Y6Ir5 (Immm), (100) surface; DFT-r2SCAN; work function φ 3.38 eV
TiWNi6 (Pmm2); DFT-r2SCAN; mean atomic volume 11.5 Å^3/atom